Calculated properties

The (100) surface plane of MgHfZn (P4/nmm) (4.8 Å thick layer) was studied in PBEsol, where its density of electronic states g(E) within roughly 0.2 eV on either side of the Fermi level equals 0.386 states/eV per atom.